Simulation summary

crystal; symmetry; case; experimental value; theory; conduction-band effective mass [m_0]
YAl3O6; R3; -; -; DFT-PBEsol; 0.43
ordered Mg0.2Zn0.8S0.8Se0.2; R3m; -; -; AM05; 0.18
ZnS; P63mc; under biaxial strain of +1.5% in the (0001) plane; unstrained ZnS (phase not stated): electron mass 0.28 m_e (at Γ); DFT-PBEsol; 0.16
ScIn2GaO6; R3; -; -; DFT (LDA); 0.28